Q: What does r2SCAN+rVV10 with HSE06 band edges give for the cubic V<sub>3</sub>Sn(100)/cubic C(110) interface, fit 4 (remark: this method failed a lab check: a barrier's change between two metals on one substrate)?
A: The electron barrier is 4.00 eV and the hole barrier is 1.30 eV.

Task: estimate the r2SCAN+rVV10 with HSE06 band edges result for a rhombohedral Sr<sub>2</sub>NI(10-14)/hexagonal MoSe<sub>2</sub>(0001) stack.
Answer: valence offset (film less substrate) 0.554 eV and conduction offset (film less substrate) 1.95 eV

Task: estimate the r2SCAN with hybrid band edges result for amorphous Al2Zr2O7 on GaN (remark: a learned potential made the glass).
Answer: hole barrier 1.29 eV

Q: What does r2SCAN+rVV10 give for the hexagonal MoC(11-20)/hexagonal GaN(11-20) interface (remark: this method failed a lab check: work of separation)?
A: The work of separation is 2.67 J/m².

Q: What does DFT-r2SCAN give for the (110) Ga<sub>2</sub>NTa<sub>4</sub> surface (No. 123)?
A: The surface energy is 1.79 J/m².

Task: estimate the r2SCAN+rVV10 with HSE06 band edges result for Pm-3m KMgF3(100) on Cmc21 SrBi2Ta2O9(100).
Answer: valence offset (film less substrate) -1.49 eV and conduction offset (film less substrate) 4.57 eV

Task: estimate the r2SCAN+rVV10 with HSE06 band edges result for the tetragonal HfSiS(001)/monoclinic HfO<sub>2</sub>(10-1) interface (remark: this method failed a lab check: a barrier's change between two metals on one substrate).
Answer: electron barrier 2.40 eV and hole barrier 3.27 eV

Task: estimate the r2SCAN+rVV10 result for the cubic Co<sub>2</sub>MnSi(110)/orthorhombic LaGaO<sub>3</sub>(100) interface (remark: this method failed a lab check: work of separation).
Answer: work of separation 1.58 J/m²